According to DFT-PBEsol, the Mg-Y compound Mg2Y3 (P4/mmm) (remark: without LO-TO splitting) has a top zone-centre optical mode of 230 cm-1.
At the DFT-PBEsol level, the strontium lithium zinc antimonide Sr3Li2Zn2Sb4 (P-3m1) (remark: without LO-TO splitting) shows a top zone-centre optical mode of 408 cm-1.
At the PET-OMat-S (machine-learned potential) level, the lanthanum iron cadmium oxide La2FeCdO6 (R-3) (remark: without LO-TO splitting) shows a top zone-centre optical mode of 570 cm-1.
At the MACE-MPA-0 (machine-learned potential) level, the Ti-Ag-Al compound Ti4AgAl5 (P4/mmm) (remark: without LO-TO splitting) shows a top zone-centre optical mode of 287 cm-1.
According to PET-MAD-S 1.6 (machine-learned potential), LaAg2Pb2 (I4/mmm) (remark: without LO-TO splitting) has a top zone-centre optical mode of 134 cm-1.
According to PET-OMat-S (machine-learned potential), the Mo-Ga compound Mo3Ga2 (P4/mbm) (remark: without LO-TO splitting) has a top zone-centre optical mode of 313 cm-1.
At the SevenNet-0 (machine-learned potential) level, the Pd-Au-Cu-Sn compound Pd6AuCu2Sn3 (Pmmm) (remark: without LO-TO splitting) shows a top zone-centre optical mode of 159 cm-1.
At the SevenNet-0 (machine-learned potential) level, Ce2N2Cl5 (Cmmm) (remark: without LO-TO splitting) shows a top zone-centre optical mode of 285 cm-1.
According to DFT-PBEsol, the Ir-Pd compound IrPd (I4_1/amd) (remark: without LO-TO splitting) has a top zone-centre optical mode of 241 cm-1.
At the MACE-MPA-0 (machine-learned potential) level, LuSiNO2 (Imma) (remark: without LO-TO splitting) shows a top zone-centre optical mode of 857 cm-1.
According to PET-OMAD-S (machine-learned potential), PbHg2Se2Te (P3m1) (remark: without LO-TO splitting) has a top zone-centre optical mode of 130 cm-1.
According to DFT-PBEsol, LiGe2 (R-3m) (remark: without LO-TO splitting) has a top zone-centre optical mode of 393 cm-1.
At the MACE-MPA-0 (machine-learned potential) level, the Co-Zn-Cd-Sn compound Co2Zn2CdSn (Amm2) (remark: without LO-TO splitting) shows a top zone-centre optical mode of 242 cm-1.
According to MACE-MPA-0 (machine-learned potential), Hg6S3Se2Te (R3m) (remark: without LO-TO splitting) has a top zone-centre optical mode of 244 cm-1.
At the PET-OMat-S (machine-learned potential) level, Zr3NbCN2 (Imm2) (remark: without LO-TO splitting) shows a top zone-centre optical mode of 570 cm-1.
At the DFT-PBEsol level, the Ni-Pd-Cu-In compound Ni2PdCuIn2 (P-6m2) (remark: without LO-TO splitting) shows a top zone-centre optical mode of 243 cm-1.